Simulation summary

crystal; symmetry; system; theory; remark; result
free-standing α-Al2O3(0001) thin film (corundum, R-3c, 7 cation layers); -; indexed on a 4.8 × 4.8 × 13.0 Å cell, 2×2 cell, bare, doped with 1 Ga for Al per 78 Å² cell, dopants in the outermost cation layer; r²SCAN on r²SCAN+rVV10 geometries; not checked against measurements; "solution energy (taking up β-Ga2O3 and giving off corundum) -0.364 eV per Ga; Δ(E_vac,near − E_vac,far) on doping (faces near to and far from the dopants) -0.02 eV"
clean Cu2O(111) surface; -; N atom (bonded to O of the surface) of reacted NF3 (split into NO (with O from the slab, with no bond to the surface) and 3 × F (on Cu)), coverage 0.81 per nm²; HSE06 ΔSCF on r²SCAN+rVV10 geometries; "not checked against measurements; another termination may be more stable; the surface is metastable, as it has a lower form; includes a rearrangement of the slab; other products may be lower; less sure, as electrons probably drifted into a level that the hole pulls down; functionals disagree widely"; N 1s BE shift from N with 3 bonded F neighbors in NF3 vapor -6.17 eV
the gas-phase protolysis BBrI2 + HI → BI3 + HBr; -; -; ωB97X-D3(BJ); -; "d(H–Br) of the new bond in the second product 1.42 Å; Mayer bond order (MBO) of the newly formed H–Br bond in the second product 0.99"
clean (0001) surface of β-Si3N4; -; "C atom (bonded to O and 2 C, and to N of the surface; one of 2 alike) of intact adsorbed hexafluoroacetylacetone (enol), coverage 0.67 per nm²"; r²SCAN+rVV10; "the surface is metastable, as it has a lower form; at best metastable, as a reacted form is lower"; "d_C-O 1.47 Å; shortest C–C bond length 1.55 Å; upper end of the C–C bond-length range 1.56 Å; adsorbate–substrate bond distance d(C–N) 1.45 Å; height above the topmost non-hydrogen atom of the adsorbate-free surface 1.0 Å"
monoclinic ZrO2; P21/c; N on O's site next to interstitial F, charge -1, spin 1/2, on the O site with 3 Zr at a mean 2.09 Å, about C1 symmetry, nucleus: O with 3 Zr at 2.05 to 2.11 Å, 2.45 Å from the atom with the most spin; r²SCAN on HSE06 geometries; "this charge is never the stable one; in a test radical the isotropic part was over 25% off the all-electron value"; "isotropic hyperfine parameter a for ¹⁷O -33.9 MHz; anisotropic ¹⁷O hyperfine coupling constant b (A∥ = a + 2b) -12.7 MHz"
α-cristobalite SiO2(101) with 4.9 single silanols per nm²; -; band of the umbrella of CH3 bonded to Si (3 modes per cell) at the reacting site before the step O-SiMe3* + AlMe2(OiPr) → O-AlMe(OiPr)* + SiMe4 (earlier: SiMe3(NMe2) binds at O-H and loses NMe2 as HNMe2), 1.6 nm² cell; r²SCAN+rVV10; such values missed their lab check in r2SCAN+rVV10; "intensity-weighted ⟨ν̃_harm⟩ 1272 cm-1; harmonic vibrational frequency upon H-to-D isotopic substitution 1013 cm-1"
defect complex V_O + 2 F near the heterointerface of an amorphous ZrO2 film on amorphous Al2O3; -; 0.1 Å into the amorphous Al2O3 from interface 1; hybrid DFT (HSE06); "one site in one model; its depth differs with its charge; not checked against measurements"; energy released on binding 2 free F atoms, for E_F = E_CBM of amorphous ZrO2 11.53 eV
gaseous InMe(SH); -; name: methyl(sulfanyl)indium; binary-encounter-Bethe (BEB) theory on G0W0 levels//ωB97X-D3(BJ); not checked against measurements; incident electron energy at maximum ionization cross section 65 eV
CHNH2* → CHNH* + H* on Al/Cu-terminated θ-CuAl2(101); -; -; optB88-vdW//rev-vdW-DF2; the same calculation in rev-vdW-DF2 missed its lab check; forward activation barrier from the adsorbed reactant 1.06 eV
polar orthorhombic (Pca21) Hf0.25Zr0.75O2 with Ga on 12.5% of the cation sites and compensating vacancies on 3.12% of the O sites; -; stress-free, one quasi-random Zr21Hf7Ga4O62 cell; DFT-LDA; "not checked against measurements; the polar phase is strongly distorted; uncertain, as one strain is very soft"; "isotropic aggregate bulk modulus, (K_V + K_R)/2 194 GPa; arithmetic mean of the Voigt and Reuss shear moduli 68 GPa"
amorphous Ga-Zn oxide (Ga:Zn = 2:1); -; O atom (neighbours Ga at 1.84 Å (which has 4 O), Ga at 1.85 Å (5 O), Zn at 2.09 Å (4 O)), defect-free, quenched sample 4; HSE06 ΔSCF on r²SCAN geometries; "not checked against measurements; a learned potential made the glass"; O 1s core-level binding energy shift relative to the O average in the defect-free film -0.25 eV
OH-terminated amorphous HfO2 (6.7 OH nm⁻²); -; band of the Si-O stretch of O bonded to Hf and Si (one mode per cell) at the reacting site after the step O-H* + SiMe3(NMe2) → O-SiMe3* + HNMe2, 1.2 nm² cell; rev-vdW-DF2; "one small patch, and a learned potential made the glass; the product may have lower forms"; avg. bond length (stretching bonds) 1.650 Å
wurtzite AlN; -; Mg-Zr pair (MgAl–ZrAl), in its lowest form at each charge; HSEsol; not checked against measurements; "relaxation volume in charge state +1 with the Fermi level at the valence band maximum 13.1 Å3; relaxation volume at charge +1, Fermi level at the bottom of the conduction band 19.9 Å3; strain derivative of the defect formation energy, dE_f/dε, for biaxial tension in the (001) plane, q = +1, E_F at the VBM -282 meV/%; dE_f/dε for uniaxial stress ∥ [100] (ε > 0 in tension, q = +1, E_F = E_VBM, min. over orientations) -100 meV/%; maximum strain derivative of the defect formation energy over orientations, uniaxial tension along [100], charge state +1, Fermi level at the VBM -99 meV/%"
amorphous ternary oxide containing indium and gallium in a mole ratio of 2 to 1; -; "In atom (bonded to 6 O; 3.82 Å from the defect) at an O vacancy holding one H (charge +1; as H on metal; the missing O was bonded to 3 In and 1 Ga; nearest metals In at 2.2 Å, In at 2.2 Å, In at 2.2 Å, Ga at 2.3 Å and Ga at 4.0 Å)"; LAK on r²SCAN geometries; "such values missed their lab check, which had only other elements; a learned potential made the glass"; indium-115 quadrupolar coupling C_Q 169 MHz
adsorbate-free Rh(111) surface; -; ordered monolayer of the phosphonic acid C11H23O3P (R-PO(OH)2 → RPO3H* + ½ H2, R = undec-10-enyl), 4.6 molecules per nm², 2 per cell; rev-vdW-DF2; -; "tail gauche bond count 0 per cell; average number of bonds to the surface 2 per molecule; average O–Rh bond length (molecule–surface) 2.12 Å"
clean Si(100)-p(2×2) surface with asymmetric dimers; -; "N atom (in C6H18N3Ti; bonded to 2 C and Ti; one of 2 alike) of the adsorbed product of the step Ti(NMe2)4 → Ti(NMe2)3* + NMe2*, coverage 0.85 per nm²"; r²SCAN ΔSCF on r²SCAN+rVV10 geometries; "its lab check passed, but had no case like this; the product may have lower forms"; E_B(N 1s) (adsorbate-free surface E_vac = 0, calibrated to one experimental line) 403.49 eV
amorphous ternary oxide containing gallium and zinc in a mole ratio of 1 to 5; -; "Ga atom (neighbours O at 1.82, 1.86 and 1.93 Å; nearest metal Zn at 2.57 Å; 1.89 Å from the defect) with the most spin in its sphere at an O vacancy holding one H (charge 0; as H on metal; the missing O was bonded to 1 Ga and 2 Zn; nearest metals Zn at 1.6 Å, Ga at 1.9 Å, Zn at 1.9 Å, Zn at 3.1 Å and Zn at 3.5 Å)"; LAK on r²SCAN geometries; "not checked against measurements; a learned potential made the glass; it may ionize in a larger cell; the isotropic part lacks core polarization; this form is never the stable one in HSE06"; "A_iso(⁶⁹Ga) 2174 MHz; smallest-magnitude principal value of the ⁶⁹Ga hyperfine tensor 2092 MHz; intermediate-magnitude ⁶⁹Ga A-tensor principal component 2095 MHz; principal value of A(⁶⁹Ga) with the largest magnitude 2335 MHz"
initially bare GaAs(110), after adsorbing 5.9 F per nm²; -; removal of one surface atom as GaF(g), 1.35 nm² cell; r²SCAN+rVV10; "not checked against measurements; a rebuilt layer, which a real surface needn't reach; an upper bound"; E_rem, lowest value among the sites found, any ligands sourced from the surface 2.68 eV
TiO2 in the rutile structure with Ti partially replaced by Zn and Sb (2 and 4, respectively, in 12 formula units); -; lowest arrangement found, stress-free, space group Cmmm, the ideal rutile cell's axes a ≤ b, single domain at 0 K and fixed strain; DFT (PBEsol); "the same calculation in r2SCAN+rVV10 missed its lab check; undoped rutile TiO2 comes out much too soft"; "average static permittivity ⟨ε_s⟩ 31.2; ε_s along a 24.8; static dielectric tensor component ε_bb 24.8; zero-frequency relative permittivity for E ∥ c 44.0"
a shorted capacitor of wurtzite ZnO (0001) between W(110) electrodes; -; 8 cation planes thick, bcc W strained to fit the film, single domain, at the interface that the polarization points toward; r²SCAN+rVV10; "not checked against measurements; an interface reacted; the film reconstructed here"; "interplanar distance from the film's interfacial cation layer to the nearest electrode plane 2.36 Å; intralayer buckling of the electrode's 1st layer 0.12 Å; Bader charge summed over the near half of the electrode, per interface area 4.21 e/nm²; average net charge on the film's outermost oxygen atoms from Bader analysis -1.22 e; maximum protrusion of film oxygen beyond the film's outermost cations 1.18 Å"
am-InGaZnO4; -; "O atom (bonded to 4 Zn; 2.61 Å from the defect) at an O vacancy with one H 2.3 Å away (charge +1; as H on metal; the missing O was bonded to 1 In, 1 Ga and 2 Zn; the metals nearest to the vacant site are Ga at 2.0 Å, Zn at 2.2 Å, Zn at 2.4 Å, In at 3.0 Å and Ga at 3.1 Å)"; HSE06 on r²SCAN geometries; "such values missed their lab check; a learned potential made the glass; the sign means little, as η is near 1"; ¹⁷O NMR quadrupolar coupling parameter C_Q 1.67 MHz
CO adsorbed on Ge(111), with one Cl on each top Ge atom; -; coverage 0.80 per nm², intact; ωB97M-V//r²SCAN+rVV10; not checked against measurements; electronic adsorption energy ΔE_ads, exothermic negative -0.09 eV
the aqueous cleavage of the Si-O bond of SiF-O at a bridgehead of the cage Si(OSiH2O)3SiH (a cluster model of SiO2) by H3PO4; -; 3 further explicit waters, etchant at 1 mol/L, associative path; B3LYP-D4/C-PCM; this method missed its lab check; ΔG at 25 °C from the lower to the upper of the two points defining the ωB97M-V barrier 52.2 kJ mol⁻¹
Ti2AlN; P63/mmc; B trapped at a vacancy of Ti, B next to 4 Al and 5 Ti, one Al atom moved from its own site to a site of Ti; RPBE on rescaled r²SCAN geometries; not checked against measurements; "binding energy of interstitial boron to the vacancy excluding ZPE (positive for attraction) 0.20 eV; trapping energy of interstitial boron at the vacancy (positive if trapping is favourable, including r2SCAN zero-point energy) 0.24 eV"
aqueous In(OH)2(H2O)-AsH2 + HF reaction (In–As cleavage, InAs cluster model); -; 1 further explicit water, etchant at 1 mol/L, a path on which the metal first binds the new group; ωB97M-V/C-PCM//B3LYP-D4; "this method missed its lab check; includes the metal's uptake of water; the metal may hold too few waters"; ΔG(separated reactants → product complex) at 25 °C 25.2 kJ mol⁻¹
a-In–Ga–Zn–O with cation ratio In:Ga:Zn = 1:2:1; -; "O atom (bonded to 1 In and 2 Ga; 2.59 Å from the defect) at interstitial H (charge -1; as a hydroxyl; nearest metals Ga at 2.5 Å, Ga at 2.5 Å, Ga at 2.8 Å, In at 2.8 Å and In at 3.0 Å)"; LAK on r²SCAN geometries; "such values missed their lab check; a learned potential made the glass; it may ionize in a larger cell; metals trap two of the electrons, and in HSE06 such forms are almost never as stable as charge +1; includes a lasting rearrangement of the glass"; ¹⁷O NMR quadrupolar coupling parameter C_Q 4.89 MHz
reaction Ru(cod)(CO)3* → Ru(cod)(CO)2* + CO* on Ru(0001) precovered with 7.5 NH per nm²; -; 1.59 nm² cell, cod: 1,5-cyclooctadiene; rev-vdW-DF2; "this method missed its lab check on clean surfaces' barriers; the layer has a lower arrangement that the search missed; the clean surface's value is doubtful"; E_TS(covered) − E_TS(clean), both relative to the gas phase 0.97 eV
HfO2 on InGa3Zn2O8 (both amorphous); -; "O vacancy with added 2 H (charge +4; 6.2 Å into the amorphous InGa3Zn2O8 from the interface; nearest its centre are O at 1.4 Å, H at 1.6 Å and H at 2.2 Å) in a stack"; PBEsol on HSE06 geometries; "atoms' shifts narrowly missed their lab check; one small model of the interface; includes a wider rearrangement of the stack; atoms move off their sites; the passivant doesn't stay bonded at the defect"; "initial-state O 1s BE with the defect minus that without it, for one atom 1.4 Å from the defect center 0.73 eV; initial-state O 1s BE with the defect minus that without it, for one atom 2.4 Å from the defect center 0.64 eV; initial-state Ga 2p BE with the defect minus that without it, for one atom 2.5 Å from the defect center 0.46 eV; initial-state Ga 2p BE with the defect minus that without it, for one atom 2.6 Å from the defect center 0.98 eV; initial-state O 1s BE with the defect minus that without it, for one atom 2.6 Å from the defect center 1.02 eV; initial-state Zn 2p BE with the defect minus that without it, for one atom 2.7 Å from the defect center 0.48 eV"
alpha-quartz GeO2; #152; Y substitutional on Ge (YGe), charge +2, spin 3/2, about C1 symmetry, nucleus: Ge with 4 O at 1.74 to 1.79 Å, 1.79 Å from the atom with the most spin; DD-PBE0 on HSE06 geometries; "a lower, rearranged state exists; a state with opposed spins is lower; the ground state is unsure; the sign means little, as η is near 1"; ⁷³Ge quadrupolar coupling constant 11.7 MHz
OsSi; #221; free-standing 1.15 nm diameter [100] nanowire, 24 atoms per repeat, as Os12Si12, 300 K, current along the wire; PBEsol + non-self-consistent spin-orbit coupling on rescaled r²SCAN geometries; "not checked against measurements; run without spin, though it may be magnetic"; "ballistic conductance 10.5 G₀; specific ballistic conductance G_b/A 0.784 ×10¹⁵ S/m²; per-area ballistic conductance ratio (G/A)/(G/A)_bulk 2.21; σ/σ_bulk (same constant τ) 1.12"
P21/c monoclinic phase of Hf0.5Zr0.5O2 with Ba dopants on 6.25% of cation sites and W co-dopants on 6.25%; -; stress-free, one quasi-random Hf14Zr14Ba2W2O64 cell; DFT (PBEsol); not checked against measurements; calculated band-gap energy (counting any defect levels) 2.58 eV
Ti2N; #136; interstitial Sb (Sb_i); PBEsol on r²SCAN geometries; not checked against measurements; heat of solution of Sb from bulk antimony 5.65 eV